First-principles data

Cd2SnSTeSe (Cmcm, no. 63) | mTASK | density of states within about 0.4 eV of the Fermi level 0.137 states/eV per atom
Co4CuSe8 (F-43m, no. 216), +1.2% strain applied along the [001] axis | PET-OMat-S (machine-learned potential) | volume 19.0 Å³/atom
AgTlVF6 (F-43m) | r2SCAN | volume 17.1 Å³/atom
ScTiRu6B (I-4m2, no. 119) | r2SCAN | reflectance at 589 nm 64.20 % | extinction coefficient at 589 nm 4.468 | refractive index at 193 nm 1.150 | extinction coefficient at 193 nm 2.306
BaPbIn4O8 (Pm, no. 6) | r2SCAN | volume 18.9 Å³/atom
NaYbF3 (Pm-3m, no. 221) | r2SCAN | onset of strong absorption (10 per μm) 7.198 eV | reflectance at 589 nm 2.601 % | refractive index at 589 nm 1.385 | extinction coefficient at 589 nm 0.000 | refractive index at 193 nm 1.519 | extinction coefficient at 193 nm 0.051
MgPtNiIn (F-43m, no. 216), external pressure of 6 GPa | PBEsol+DMFT | largest lasting moment of a d shell in the paramagnet 0.117 μB | largest instantaneous moment of a d shell 0.914 μB | mass enhancement of the quasiparticles 1.258
Hf2SnO (Cc, no. 9) | HSE06 | formation energy -1.40 eV/atom
PtSc2SnO6 (R3, no. 146) | PBEsol | volume 12.1 Å³/atom
Ti4CrN4 (I4/m), +1.2% biaxial strain in the (001) plane | HSE06 (remark: doubtful) | volume 10.4 Å³/atom
CrTi2HfN4 (R3m, no. 160) | MACE-MPA-0 (machine-learned potential) | volume 9.9 Å³/atom
L12 AgCu3 (Pm-3m) | r2SCAN (remark: without LO-TO splitting) | highest zone-center phonon frequency 224 cm-1
Pt10InPb (Pmmm, no. 47) | PET-MAD-S 1.6 (machine-learned potential) (remark: without LO-TO splitting) | highest zone-center phonon frequency 176 cm-1
Fe2Co2Al3Si (P4/mmm), P4/mmm order with 25% unlike pairs | PET-OMat-S (machine-learned potential) | energy relative to the P4/mmm order with 8% unlike pairs -16.39 meV/atom
TaWO4 (Pmn21, no. 31) | r2SCAN | volume 11.4 Å³/atom
MgCu5 (P-62m, no. 189) | HSE12 | density of states within about 0.2 eV of the Fermi level 0.211 states/eV per atom